Simulation summary

Compound; Space group; Method; Result
Pt₂Ni₃; R-3m; r²SCAN; bulk elastic modulus 218 GPa
Mn4Fe3CuAs4; P-42m; r²SCAN; magnetization M 0.67 Bohr magnetons per atom